DFT results

r²SCAN predicts that cubic ordered W0.75Mo0.25 (space group Fm-3m) has a √⟨v_F²⟩ of 8.75 10⁵ m/s, a plasma frequency for light polarized along a of 7.18 eV, an intraband plasma frequency for b-axis polarisation of 7.18 eV and a plasma frequency ωp along c of 7.18 eV. r²SCAN predicts that hexagonal Sn2MoS2 (tin molybdenum sulfide) (space group P-6m2) has a √⟨v_F²⟩ of 10.54 10⁵ m/s, a plasma frequency for light polarized along a of 8.03 eV, an intraband plasma frequency for b-axis polarisation of 8.03 eV, a plasma frequency ωp along c of 0.79 eV and a r2SCAN mean in-plane plasma frequency ωp,∥ of 8.03 eV.